Calculated properties

[hybrid DFT (HSE06)] AlTi₂YC (space group No. 123) (remark: doubtful: it includes the strain energy of another functional's geometry): E_mix (ref. Y₃AlC and Ti₃AlC, both Pm3̄m) = 174.5 meV per atom